Computed values

r²SCAN+rVV10 run on Sr5Sb2OS (P4/mmm) finished: hole mass (in the ab plane) = 0.24 m_e, hole mass (along c) = 2.9 m_e